Crystal, System, Theory, Remark, Change in specific resistance relative to the clean grain boundary [fΩ m²], RA product [fΩ m²], Mean electron reflection probability [%], Specific Landauer conductance (per unit area) [×10¹⁵ S/m²]
Cl at a (20-21)[1-210] STGB in hcp Ru, "solute in place of Ru, solute density per area 1.39 nm⁻²", LAK + Landauer transport, the same calculation in r2SCAN missed its lab check on pure metals' clean boundaries; may not be converged, 0.080, 0.546, 45.2, 0.8267
Co solute at the Σ9 (114)[1-10] STGB in fcc Ir, "solute in place of Ir, solute density per area 0.8 nm⁻²", PBEsol + Landauer transport, the same calculation in r2SCAN missed its lab check on pure metals' clean boundaries; a lower structure may exist; what a magnetic solute adds depends strongly on the functional; the functionals differ on the solute's moment; may not be converged, 0.001, 0.544, 52.9, 0.9711
Mg at the Σ9 (114)[1-10] symmetric tilt grain boundary in bcc W, "substituting for W, 4.69 solute atoms per nm²", r2SCAN + Landauer transport, this method missed its lab check on pure metals' clean boundaries; may not be converged, 0.26, 1.59, 58.0, 0.3651
Cu substituting for Ni at the Σ7 (321)[-111] symmetric tilt grain boundary in CsCl-type NiAl, 3.26 solute atoms per nm², PBEsol + Landauer transport, the same calculation in r2SCAN missed its lab check on pure metals' clean boundaries; may not be converged, 0.004, 0.713, 42.8, 0.6003
Ni at the Σ3 (110) twist grain boundary in bcc Mo, "substituting for Mo, 1.19 solute atoms per nm²", PBEsol + Landauer transport, the same calculation in r2SCAN missed its lab check on pure metals' clean boundaries; may not be converged, 0.041, 0.783, 48.4, 0.6180
Mg at the [1-10]-tilt Σ11 (332) symmetric grain boundary in fcc Cu, "solute in place of Cu, solute density per area 3.34 nm⁻²", PBEsol + Landauer transport, the same calculation in r2SCAN missed its lab check on pure metals' clean boundaries; may not be converged, -0.005, 0.177, 16.5, 0.9365
Ru_Co at the Σ9 (221)[1-10] STGB in fluorite-type CoSi2, solute coverage 2.36 atoms/nm², PBEsol + Landauer transport, the same calculation in r2SCAN missed its lab check on pure metals' clean boundaries; may not be converged, -0.18, 1.71, 58.4, 0.3412
Ta substituting for Al at the Σ5 (310)[001] symmetric tilt grain boundary in L12 Al3Sc, 1.89 solute atoms per nm², LAK + Landauer transport, the same calculation in r2SCAN missed its lab check on pure metals' clean boundaries; may not be converged, 0.050, 1.86, 51.7, 0.2787